Simulation summary

formula  space group  system  functional  remark  result
amorphous oxide of Ga and Zn in the atomic ratio 1:1  -  Ga atom (bonded to 4 O; 2.40 Å from the defect) at an O vacancy holding two H (charge +2; as one H on metal and a hydroxyl; the missing O was bonded to 2 Ga and 1 Zn; nearest metals Ga at 1.7 Å, Ga at 1.9 Å, Zn at 2.3 Å, Zn at 2.7 Å and Ga at 3.4 Å)  r2SCAN  not checked against measurements; a learned potential made the glass; without the cell's charged background, about 0.2 eV higher per unit of positive charge; with the core hole its sign may differ  Ga 1s XPS binding energy shift (initial-state approximation) referenced to the mean of all Ga sites in the defect-free film 0.75 eV; initial-state Ga 1s core-level shift (CLS) from the same atom's binding energy in the pristine structure 0.53 eV
(0001)-oriented wurtzite-phase ZnO, surface-hydroxylated to 5.6 bridging OH groups/nm²  -  C atom (bonded to 3 H and N; C-N 1.47 Å; one of 2 alike) of intact adsorbed HfCp(NMe2)3, adsorbed at an areal density of 0.92/nm²  r2SCAN ΔSCF on r2SCAN+rVV10 geometries  its lab check passed, but had no case like this; the slab has an unscreened polarization field; partly dissociated, with a bond stretched by over 18%; the slab's own field lowers the top's lines by roughly 0.2 eV against the substrate's; a bond of the surface opens  C 1s BE (vs. E_vac of the adsorbate-free surface, one-point calibration to experiment) 288.19 eV
Hf-O bond of Hf(OH)3-OAl(OH)2(H2O) (model cluster of doped or mixed HfO2) cleaved in water by HCl  -  3 extra explicit H2O, [preassociated etchant] = 1 M, direct route, no adduct  PBE0-D3(BJ)/SMD//B3LYP-D4  this method missed its lab check; the metal has fewer neighbors than in many solids, so may react far more easily than its film; the metal may hold too few waters; ωB97M-V's barriers on metals are below measured ones; forms with a further bridge, which can be much lower, were left out  activation free energy at 25 °C (largest rise from the reactants or any earlier minimum, on or off the pathway) 63.1 kJ mol⁻¹; log₁₀(k_TST/s⁻¹) per bond (25 °C, [preassociated etchant] = 1 M) 1.7
amorphous indium gallium zinc oxide with an atomic ratio of In:Ga:Zn = 4:1:1  -  O atom (neighbours In at 2.03 Å (which has 4 O), Zn at 2.07 Å (5 O), In at 2.08 Å (5 O); 2.81 Å from the defect) at an O vacancy (charge 0; the missing O was bonded to 4 In; nearest metals In at 2.0 Å, In at 2.1 Å, In at 2.5 Å, In at 2.7 Å and Ga at 3.4 Å), convolved with a 1 eV broadening function, energies calibrated on the observed peak of ZnO  r2SCAN with half a core hole  not checked against measurements; a learned potential made the glass  O K-edge XANES peak height (absolute cross section, peak 1 of 3) 1.00 Mb; maximum cross-section σ_max of O K-edge absorption peak 2 of 3 0.73 Mb; O K-edge XANES intensity at the top of peak 3 of 3 (as a cross section) 0.53 Mb
free-standing rutile (P42/mnm) TiO2(001) slab with 10 cation layers  -  p(2×2), 2 × (3 O → 2 N) per face per 84 Å² cell  one-shot HSE06 on r2SCAN+rVV10 orbitals and geometries  not checked against measurements; the k-mesh can miss a band edge  ionization energy of the surface with the higher vacuum level 6.38 eV; ionization energy of the surface with the lower vacuum level 5.96 eV
aluminum fluoride  -  primary F recoil, 176-atom α-AlF3 supercell at 0 K, knock-on atom bonded to 2 Al, direction [-0.58 -0.37 0.94 1], angle to nearest bond 82°, miss distance 0.9 Å at the F atom 2.8 Å ahead, single MD run after a 18.8 eV kick  HSE06 on r2SCAN geometries  not checked against measurements  stored energy of the relaxed damage 5.36 eV
beryllium telluride  F-43m, No. 216  [100] tensile deformation with full transverse and shear relaxation  r2SCAN  -  small-strain Young's modulus 80 GPa
alpha-beryllium oxide  -  Bi on the Be site  HSE06  spin-orbit coupling matters here, and is left out; the host's gap may be too narrow  (3+/2+) level relative to the valence band maximum 1.04 eV; (3+/2+) level's depth below the conduction band minimum 8.52 eV; (2+/+) level relative to the valence band maximum 1.91 eV; (2+/+) level's depth below the conduction band minimum 7.66 eV; (+/0) level relative to the valence band maximum 6.22 eV; donor ionization energy (+/0) 3.35 eV
SiH2Cl adsorbed on Ni/Si-terminated NiSi(111) precovered with 1.9 Me-amd per nm²  -  1.54 nm² cell, Me-amd: N,N'-dimethylacetamidinate  RPBE//rev-vdW-DF2  the same calculation in rev-vdW-DF2 missed its lab check on clean surfaces; the layer rearranges into a higher form than its reference, and a lower one may exist; the search may have missed a lower arrangement of the layer  formation energy E_f with respect to gaseous SiH4, HCl and H2 -1.57 eV
gallium arsenide  F-43m, No. 216  N_As substitutional defect in the As core of a 60° full dislocation, Burgers vector 1/2⟨110⟩, line along ⟨110⟩, glide plane (111), core structure: glide set, with a 5/7 ring and a single period, one defect per 16.0 Å of line  HSE06 on r2SCAN geometries  the same calculation in r2SCAN missed its lab check in Si  defect–dislocation binding energy at EF = EV + 0.17 eV, positive for attraction 1.14 eV; defect–dislocation binding energy at EF = EV + 1.08 eV, positive for attraction 1.14 eV
wurtzite aluminum nitride  -  Sc-Zr pair (Sc_Al–Zr_Al), charge 0, spin 1/2, about C1 symmetry, nucleus: N with 2 Al at 1.83 to 1.84 Å, 1 Zr at 2.04 Å and 1 Sc at 2.06 Å, 2.04 Å from the atom with the most spin  HSE06  -  smallest-magnitude principal value of the ¹⁴N hyperfine tensor 2.79 MHz; nitrogen-14 hyperfine interaction tensor eigenvalue with the middle absolute value -2.83 MHz; largest-magnitude principal component of the nitrogen-14 hyperfine interaction -3.32 MHz; core-polarization contribution to the ¹⁴N isotropic hyperfine coupling constant -0.64 MHz
alpha-alumina  R-3c, No. 167  Ta interstitial, charge 0, spin 1/2, about C1 symmetry, nucleus: Al with 5 O at 1.84 to 2.09 Å, 2.58 Å from the atom with the most spin  PBEsol on HSE06 geometries  the isotropic part lacks core polarization  a_iso(²⁷Al) -63.6 MHz; ²⁷Al anisotropic hyperfine constant b (A∥ = a + 2b) -1.03 MHz
monoclinic zirconia  P2_1/c, No. 14  Ga-vacancy pair (Ga_Zr–V_O), charge 0, spin 1/2, on the O site with 3 Zr at a mean 2.09 Å, about C1 symmetry, nucleus: O with 3 Zr at 2.06 to 2.17 Å, 4.58 Å from the atom with the most spin  DD-PBE0 on HSE06 geometries  this charge is never the stable one  ¹⁷O A_iso -11.5 MHz; uniaxial hyperfine constant b of the oxygen-17 nucleus (A∥ = a + 2b) -4.94 MHz; CQ(¹⁷O) 1.67 MHz; atomic spin population (Voronoi partitioning) 0.056 electrons
a shorted capacitor of polar (Pca21) Hf0.5Zr0.5O2 (001) between O-ended RuO2(100) electrodes  -  8 cation planes thick, ordered alloy, rutile RuO2 strained to fit the film, abrupt single-domain model, polarization counted from cubic fluorite, with 1/2 N added for each outermost cation at its top interface, polarized toward the top interface, at the interface that the polarization points toward  r2SCAN+rVV10  not checked against measurements; the film reconstructed here  areal density of N-N bonds 1.3 per nm²; shortest length of N-N bonds 1.13 Å; mean length of N-N bonds 1.13 Å
elementary step AlCl2I* + * → AlClI* + Cl* on Ni2Al3(10-11) with Al termination  -  -  rev-vdW-DF2  this method missed its lab check  forward activation barrier from the adsorbed reactant 0.38 eV; apparent activation barrier, referenced to the gas-phase reactant -2.32 eV
amorphous In-Ga-Zn oxide (In:Ga:Zn = 1:2:1)  -  O atom (neighbours Ga at 1.89 Å (which has 5 O), Ga at 1.89 Å (5 O), Zn at 1.98 Å (4 O)), defect-free, quenched sample 8, 1 eV broadening, energy scale calibrated to ZnO's measured peak  r2SCAN with a full core hole  such values missed their lab check; a learned potential made the glass  O K-edge XANES onset energy at σ = 0.25 Mb 532.54 eV; O K-edge XAS centroid (528–548 eV) 538.43 eV; E_peak of the O K-edge absorption (single peak) 534.9 eV
tetragonal (P42/nmc) ZrO2 with Be on 3.12% of the cation sites and compensating vacancies on 1.56% of the O sites  -  clamped to the polar phase's (001) plane at -2% biaxial strain, in its own lowest orientation, one quasi-random Zr31BeO63 cell  r2SCAN  the same calculation in r2SCAN+rVV10 missed its lab check  film energy relative to the polar orthorhombic phase (Pca2_1) film -15.1 meV per formula unit
otherwise clean Ge(001)-2×1, strained by −3.0% in its plane  -  reaction GeH3* → GeH2* + H* (decomposition of an adsorbed fragment; the group's H moves to a surface Ge atom that is two bonds from its site, and its Ge atom bonds to a surface Ge atom that is two bonds from its site) at the two atoms of one dimer (Ge-GeH3 and Ge-H), 2.41 nm² cell  rev-vdW-DF2//r2SCAN+rVV10  not checked against measurements; a state with two lone dangling bonds may have a lower, spin-polarized form  reaction energy 0.26 eV
SiO2 on biaxially strained Si0.75Ge0.25(110) (in-plane lattice constant of Si)  -  Si dangling bond (backed by three Si, a centre of the Pb family) near the interface, 0.9 Å into the Si0.75Ge0.25 from interface 1, total charge 0, reaction: Si• + NH3 → Si-NH2 + H  r2SCAN+rVV10  one path at one site in one model; the bonds that change differ from those named; the released atom ends up bonded, not free; the products have a lower arrangement; not checked against measurements  activation energy of the reverse reaction 0.21 eV
gallium nitride  P6_3mc, No. 186  primary N recoil, WZ, PKA coordinated by 4 Ga, 192 atoms, 0 K, [0.11 0.08 -0.19 -1] recoil, 10° to a PKA→bonded neighbor vector, impact parameter b = 0.3 Å for Ga 1.9 Å downrange, single run, E_PKA = 32.6 eV  HSE06 on r2SCAN geometries  not checked against measurements  max. PE over trajectory frames (perfect lattice taken as zero) 26.34 eV
reaction CoCp(CO)2* → Co(CO)2* + (Cp)* on Si-terminated CoSi2(111) precovered with 3.4 (Cp) per nm²  -  supercell area of 1.49 nm²  optB88-vdW//rev-vdW-DF2  the same calculation in rev-vdW-DF2 missed its lab check on clean surfaces' barriers; the barrier may be far too high, as the path may not begin at the reactant's lowest pose; the layer rearranges into a higher form than its reference, and a lower one may exist; the search may have missed a lower arrangement of the layer; DFT didn't follow the whole path  forward activation barrier from the adsorbed reactant 1.79 eV; apparent activation barrier, referenced to the gas-phase reactant 0.95 eV
zircon (ZrSiO4)  -  P on the O site, dopant-favourable growth limit, (Δμ_P, Δμ_O) = (0, -4.11) eV with respect to the elements  r2SCAN with HSE06 band edges  not checked against measurements  E_f(q = +2, EF = E_VBM) -1.20 eV; E_f(q = +1, EF = E_VBM) 1.34 eV; E_f(q = 0, EF = E_VBM) 4.66 eV; E_f(q = -1, EF = E_VBM) 8.57 eV; formation energy for EF in the middle of the band gap 4.56 eV
amorphous oxide of Ga and Zn in the atomic ratio 2:1  -  O atom (bonded to 2 Ga and 1 Zn; 3.07 Å from the defect) at interstitial H (charge +1; as a hydroxyl; nearest metals Ga at 2.5 Å, Ga at 2.6 Å, Ga at 2.7 Å, Zn at 2.9 Å and Ga at 2.9 Å)  HSE06 on r2SCAN geometries  such values missed their lab check; a learned potential made the glass; includes a lasting rearrangement of the glass  ¹⁷O QCC (C_Q) 5.14 MHz
low-density amorphous InGaZnO4 (5.24 g/cm³)  -  Zn atom (bonded to 3 O; to 4 O without the defect; 2.84 Å from the defect) at an O vacancy with one H 2.5 Å away (charge -1; as H on metal; the missing O was bonded to 1 In and 2 Zn; the metals nearest to the vacant site are Zn at 1.2 Å, In at 1.9 Å, Zn at 2.8 Å, Ga at 3.1 Å and Ga at 3.4 Å)  r2SCAN  not checked against measurements; a learned potential made the glass; metals trap two of the electrons, and in HSE06 such forms are almost never as stable as charge +1; without the cell's charged background, about 0.2 eV higher per unit of positive charge; with the core hole its sign may differ  Zn 1s XPS binding energy shift (initial-state approximation) referenced to the mean of all Zn sites in the defect-free film 1.05 eV; initial-state Zn 1s core-level shift (CLS) from the same atom's binding energy in the pristine structure 1.26 eV
Ir(111) with no preadsorbed species  -  band of the symmetric Si-C stretch of CH3 bonded to Si (one mode per cell) at the reacting site after the step SiHMe3 → SiMe3* + H*, 1.0 nm² surface cell  rev-vdW-DF2  such values missed their lab check in r2SCAN+rVV10; the product may have lower forms  harmonic vibrational wavenumber ν̃ 599 cm^-1
amorphous In-Ga-Zn oxide (In:Ga:Zn = 3:2:1)  -  O atom (bonded to 3 In at 2.05 to 2.28 Å), defect-free, quenched sample 5  r2SCAN with semicore states  such values missed their lab check; a learned potential made the glass  ¹⁷O QCC (C_Q) 4.94 MHz
amorphous Si3N4 with 4.3 F and 4.3 NH per nm²  -  etch step (*N)3SiF + HF(g) + HF(g) → (*N)2SiF2 + *NH + HF(g) (HF breaking the Si-N back bond, with a second HF as the proton's relay), at the Si that starts bonded to F at 1.58, N at 1.73, N at 1.77 and N at 1.80 Å, whose 1.80 Å bond breaks, 1.16 nm² cell  RPBE//r2SCAN+rVV10  r2SCAN+rVV10 missed its lab check on barriers; a lower path may exist; its edge-sharing tetrahedra may be unusually reactive; one patch of a glass that a learned potential made; one site of one small amorphous model; the surface is metastable, as it has a lower form  activation energy Ea with respect to the adsorbed reactant state 1.74 eV; energy of the transition state with respect to the infinitely separated reactants 1.17 eV; reverse barrier from the adsorbed products 2.99 eV
diamond cubic Si  Fd-3m  S on Si's site next to Se on Si's site, net spin 1 μB at charge +1 and 0 μB at charge 0  HISS  depends on the cell's size; such values missed their lab check  vertical PL energy, conduction band electron captured by the defect at q = +1 0.10 eV; Franck-Condon photoionization energy for electron release from charge 0 0.12 eV; vertical transition energy for radiative hole capture, initial charge state 0 1.30 eV; vertical excitation energy from the VBM to the defect level, initial charge state +1 1.32 eV
2H-WSe2  P63/mmc  vacancy of W, net spin 2 μB at charge 0 and 3 μB at charge -1, in a metastable form at charge 0  HSE06  the spin is unsure; the carrier changes its orbital on the way; from an extrapolated curve; such barriers missed their lab check, and real ones can be far lower  classical thermal barrier for hole capture from the 1D configuration-coordinate model, starting charge state -1 0.59 eV
single He atom on a freestanding 1H-MoTe2 monolayer with one Te vacancy in the top surface  -  translocation transition state  HSE06-D3(BJ) on r2SCAN+rVV10 geometries  -  total magnetic moment 2 Bohr magnetons; largest antiparallel local magnetic moment (magnitude, within the PAW sphere) 1.02 Bohr magnetons; largest on-site moment in the PAW sphere, magnitude 1.42 Bohr magnetons; calculated HOMO–LUMO gap at the Γ point in a periodic sheet of 62 atoms 0.96 eV
Hf_In near the a-HfO2/a-In3GaZn2O8 interface  -  within a-In3GaZn2O8, 1.5 Å beyond interface 1, first shell of 5 O  HSE06  one site in one model; shallow levels aren't counted  charge state stable throughout the band gap of amorphous In3GaZn2O8 1 e
titanium nitride  Fm-3m, No. 225  cleavage along a (100) plane doped with Pt at Ti sites, Pt coverage 2.79 nm⁻², i.e. 1 per 4 surface primitive cells, neutral supercell, 2.12 Å interplanar spacing at the cut, both fracture faces terminated by Ti and N  r2SCAN  not checked against measurements  change in relaxed work of separation per Pt atom (bulk-to-surface segregation energy, negative if embrittling) -2.06 eV; relative shift of the relaxed separation work from the pure-crystal value -31.2 %; relaxed W_sep (total for the two surfaces) 2.04 J/m²